{"compound": "Si dangling bond (backed by two O and one Si) with Sb in place of the Si near the interface of SiO2 on Si0.75Ge0.25(110) strained to Si", "system": "distance from interface 1 into the amorphous SiO2: 1.4 Å", "method": "DFT-HSE06", "remark": "one site in one model; shallow levels aren't counted", "charge state with the lowest formation energy at every Fermi level in the Si0.75Ge0.25 gap [e]": 0.00}
{"compound": "near-interface hydrogen interstitial in HfO2/SiO2/strained Si0.75Ge0.25(001) (lattice-matched in plane to Si)", "system": "in amorphous SiO2, 1.3 Å from interface 1, where the upper (001) face of Si0.75Ge0.25 meets SiO2, in charge state +1 bonded to 1 Si, in charge state -1 to 1 Si", "method": "DFT-r2SCAN", "remark": "one site in one model; shallow levels aren't counted", "charge state with the lowest formation energy at every Fermi level in the Si0.75Ge0.25 gap [e]": -1}
{"compound": "Hf on Si's site near the interface of pseudomorphic Si0.75Ge0.25 on Si(001)", "system": "2.1 Å into the Si0.75Ge0.25 from interface 1, at a site bonded to 4 Si", "method": "DFT-HSE06", "remark": "one site in one model; shallow levels aren't counted", "charge state with the lowest formation energy at every Fermi level in the Si0.75Ge0.25 gap [e]": 0.00}